With transition-state theory on rev-vdW-DF2//r2SCAN+rVV10, we obtain for Mo(CO)6 adsorbed on a full inhibitor layer of butanoic acid (bound by nPrCOOH + OH* → C4H7O2* + H2O; 3.4 per nm²), less one molecule per cell, on amorphous SiO2 surface with an OH density of 4.1 nm⁻² (lateral cell area: 1.45 nm²) (remark: not checked against measurements; one patch of a glass that a learned potential made; the slab has a lower form; with estimated vibrations) an Arrhenius activation energy E_a,des for desorption of the intact molecule, T = 250 °C of 0.51 eV, a log10 of the first-order rate constant for molecular desorption in s⁻¹ at 150 °C of 10.3, a log10 of the first-order rate constant for molecular desorption in s⁻¹ at 250 °C of 11.5 and a log10 of the first-order rate constant for molecular desorption in s⁻¹ at 350 °C of 12.3.